Calculated properties

Pt4NiAl4Co (space group #38) was studied in r2SCAN+rVV10, where its DOS within ~0.4 eV of EF equals 0.338 states/eV per atom, its spin polarisation near the Fermi level equals -7.91 % and its maximum local spin moment equals 1.816 μB.

Within DFT-PBEsol, the (010) CuHgSI surface (space group #33) (12.5-Å-thick slab) is found to have a γ_surf of 0.26 J/m².